r2SCAN predicts that cobalt distannide (I4/mcm, no. 140) has a ΔE_f of 0.1 eV per atom.

EAM (force field) predicts that TaNiCu₄ (F4̄3m, no. 216) has a K_0 of 136 GPa.

r2SCAN gives Nb₁₁Cu (Immm, no. 71) a volume per atom of 18 A^3/atom.

WC gives ScHfRuNi (F4̄3m, no. 216) a N(E) within ~0.2 eV of E_F of 0.679 states/eV per atom and a mean Fermi speed of 4.454 10⁵ m/s.

rVV10 gives ordered FeTaTe₀.₅Se₂.₅ (Pm, no. 6) (remark: not the ground state) a volume per atom of 22 A^3/atom.

r2SCAN predicts that NiPdIn₄ (P4/mmm, no. 123) has a highest zone-center phonon frequency of the computed cell of 184.9 cm^-1 and an energy of mixing ΔE_mix (reference states: PdIn₂ and NiIn₂, both in space group Fm3̄m) of 1.640 meV/atom.

r2SCAN gives K₂LaBiSe₄ (P2/m, no. 10) (remark: doubtful) a hole effective mass (harmonic mean over directions) of 0.918 m_0.

r2SCAN gives CaCo₂SiSb (I4mm, no. 107) (-1.2% (001) biaxial strain) a unit-cell edge length a of 3.927 angstrom, a cell length c of 10.92 angstrom, a density ρ of 6.071 g cm⁻³, a mean nearest-neighbor separation of 2.449 angstrom, a minimum first-shell distance around Sb of 2.480 angstrom and a longest Sb bond length in the first coordination shell of 2.480 angstrom.

PBEsol predicts that CaMgZn (I4mm, no. 107) (fixed CaMgCu cell) has a N(E) within ~0.2 eV of E_F of 0.508 states/eV per atom, a mean Fermi speed of 6.139 10⁵ m/s, a ħω_p (directional average) of 5.700 eV, an ab-plane unscreened plasma frequency of 5.735 eV, a c-axis unscreened plasma energy of 5.629 eV and a directionally averaged resistivity–mean free path product of 11.98 10⁻¹⁶ Ω m².

HSE06 predicts that AlBNP (Pmm2, no. 25) (-3% (010) biaxial strain) has a minimum optical phonon frequency ω_min at the Γ point (imaginary modes negative) of 287.3 cm^-1.

r2SCAN predicts that Hg3Zn2Se2Te3 (R3m) has a unit-cell edge length a of 4.396 angstrom, a cell length c of 54.25 angstrom, a density ρ of 6.986 g cm⁻³ and a mean nearest-neighbor separation of 2.641 angstrom.

SevenNet-l3i5 (machine-learned potential) predicts that hafnium diarsenide (P4/nmm, no. 129) has a ΔE_f of -0.8 eV per atom.

PBEsol predicts that KAuS₂ (P4/mbm, no. 127) has a Debye temperature from elastic constants of 183.3 K.

r2SCAN-L gives Ti₂Sn (I4/mmm, no. 139) (+1.2% [001]/[100] shear strain) a calculated band gap E_g of 0.0 eV.

r2SCAN+rVV10 gives LaCo3Pd2 (Cmmm) a net magnetic moment μ of 0.8 μ_B/atom.

r2SCAN gives In₃Al₂N₂P₃ (R3m, no. 160) (+2.4% [11̄00] uniaxial strain) a unit-cell edge length a of 3.852 angstrom, a cell length c of 46.26 angstrom, a density ρ of 4.425 g cm⁻³, a mean nearest-neighbor separation of 2.218 angstrom, a minimum first-shell distance around Al of 1.869 angstrom and a longest Al bond length in the first coordination shell of 2.357 angstrom.

PBEsol gives Y₂NiAg (Amm2, no. 38) a K_0 of 78 GPa.

r2SCAN gives YLu3Zn2In2 (P-4m2) an isotropic aggregate V_P of 3.671 km s⁻¹, a transverse acoustic velocity v_T in polycrystalline form of 2.028 km s⁻¹ and a Debye temperature from elastic constants of 235.7 K.

r2SCAN predicts that Cs₃TaS₂Se₂ (Fmm2, no. 42) has a volume per atom of 40 A^3/atom.

PBEsol predicts that BeZn3SeTe3 (Cm) has a hole effective mass (harmonic mean over directions) of 0.295 m_0, a G_VRH of 27.33 GPa, a VRH Young's modulus of 70.34 GPa, a ν_H of 0.287 and an isotropic aggregate V_P of 4.062 km s⁻¹.

MACE-MPA-0 (machine-learned potential) predicts that ordered Cd₀.₈Hg₀.₂O (I4/m, no. 87) has a second-order elastic constant C44 of 38.71 GPa, a ν_H of 0.374, an isotropic aggregate V_P of 4.325 km s⁻¹, a transverse acoustic velocity v_T in polycrystalline form of 1.939 km s⁻¹ and a Debye temperature from elastic constants of 270.6 K.

HSE12s gives ZrReSi (P6̄2m, no. 189) a calculated band gap E_g of 0.0 eV.

r2SCAN+rVV10 gives Ti₄PtS₅Se₅ (P3m1, no. 156) a ΔE_f of -1.2 eV per atom.

HSE06 predicts that Ba₄PoTe₃ (Pm3̄m, no. 221) (+2.4% (001) biaxial strain) has a calculated band gap E_g of 2.3 eV.

rev-vdW-DF2 gives ZrPt2Se6 (P-3m1) a N(E) within ~0.2 eV of E_F of 0.130 states/eV per atom.

rVV10 predicts that Ge₃Te₄ (R3̄m, no. 166) has a ΔE_f of -0.1 eV per atom.

WC gives InAl₂P₂Sb (P3m1, no. 156) (fixed GaAl₂P₂Sb cell) a N(E) within ~0.2 eV of E_F of 0.169 states/eV per atom.

PBEsol predicts that PdCo₃GeSi₃ (R3, no. 146) has a K_0 of 205 GPa.

HSE06 predicts that In4AlP3N2 (Cm) has a hole effective mass (harmonic mean over directions) of 0.433 m_0.

PBEsol predicts that ordered In₀.₇₅Al₀.₂₅P (I4̄2m, no. 121) (-0.8% (100) biaxial strain) (remark: doubtful) has a total (electronic + ionic) dielectric constant of 13.

r2SCAN predicts that Sr6SiGeO2 (Imm2) has a volume per atom of 26 A^3/atom.

WC gives CaLa2Hg3 (P4/mmm) a N(E) within ~0.2 eV of E_F of 0.910 states/eV per atom.